Simulation summary

We ran r2SCAN meta-GGA on Ni5Zn2Sb (I4/mmm) and found that its reflectance at a wavelength of 450 nm is 43 %, its reflectance at a wavelength of 550 nm is 57 %, its reflectance at a wavelength of 633 nm is 62 % and its reflectance at a wavelength of 650 nm is 63 %.